First-principles data

According to r²SCAN, F4 O2 Rb2 W1 in Cm, monoclinic (temperature: 300) has a lattice thermal conductivity along c at 300 K by the Boltzmann equation in r2SCAN of 0.63 W/(m K). At the Boltzmann equation in r2SCAN+U level, Ca2 O5 W1 in P21, monoclinic (temperature: 300) shows a mean lattice thermal conductivity in r2SCAN+U at 300 K of 2.49 W/(m K), a lattice thermal conductivity in its worst direction at 300 K by the Boltzmann equation in r2SCAN+U of 2.15 W/(m K), a ratio of the best direction's lattice thermal conductivity to the worst's at 300 K by the Boltzmann equation in r2SCAN+U of 1.33, a mean width of the phonons, as a share of their frequency, in r2SCAN+U at 300 K of 3.3 % and a share of the lattice thermal conductivity that is tunnelling between modes at 300 K by the Boltzmann equation in r2SCAN+U of 26.26 %. According to r2SCAN, without spin-orbit coupling, over all directions, Br2 Ca2 O1 in P21/m, monoclinic has an electron effective mass of 0.45 electron masses. At the r²SCAN level, Bi2 O12 Sr2 Ti3 Zn1(100) surface in Cm, monoclinic shows a surface energy of 1.10 J/m². At the r²SCAN level, the (110) surface of Tc2GaAlGeSi in P4mm shows a work function of 4.27 eV. According to HSE, NF3 in Fd-3 has a calculated band gap of 9.04 eV. At the HSE level, Cu1 I1 Sb1 in R-3m, rhombohedral shows a calculated least direct gap of 1.90 eV. According to HSE, Cd1 Cu1 Hg1 In1 Te4 in I-4, tetragonal has a calculated least direct gap of 0.80 eV.